First-principles data

6H-CdI2 (space group No. 156) by r²SCAN+D4 (remark: doubtful: it includes the strain energy of another functional's geometry) → ΔH_f -0.94 eV atom⁻¹ [experiment: CdI2 (CdI2 type, P-3m1): formation enthalpy = -48 kcal/mol (298 K)]
ordered Zr0.25Ti0.75O2 (space group No. 65) by DFT (PBEsol) → ΔH_f -3.21 eV atom⁻¹
ordered W0.5Mo0.5Te2 (space group No. 31), 2D sheet, thickness 1 layer by DFT-LDA (remark: doubtful: it includes the strain energy of another functional's geometry) → ΔH_f -0.15 eV atom⁻¹
PbZnSe2 (space group No. 160), 2D sheet, thickness 1 layer by PET-MAD-S 1.6+D3(BJ) (machine-learned potential) → ΔH_f -0.48 eV atom⁻¹
Sn2S3Se (space group Cm) by r²SCAN+rVV10 (remark: doubtful: it includes the strain energy of another functional's geometry) → ΔH_f -0.54 eV atom⁻¹
InSb by DFT-LDA (remark: doubtful: it includes the strain energy of another functional's geometry) → ΔH_f -0.05 eV atom⁻¹ [experiment: formation enthalpy = -29.3 kJ/mol (zincblende, 298 K)]
Y3TlZnAs2P2 (space group No. 35) by DFT (PBE) → ΔH_f -0.80 eV atom⁻¹
Sc4Sb3AsSe8Te4 (space group R3m) by PBE+D3(BJ) → ΔH_f -0.79 eV atom⁻¹
CoNiCuAl3 (space group No. 38) by SevenNet-l3i5 (machine-learned potential) → ΔH_f -0.52 eV atom⁻¹
BaGe5 (space group No. 74) by SevenNet-0 (machine-learned potential) → ΔH_f -0.24 eV atom⁻¹
CrVO4-III by DFT-LDA → ΔH_f -2.50 eV atom⁻¹
Ga3Al4PAs6 (space group Cm) by DFT (PBE) → ΔH_f -0.44 eV atom⁻¹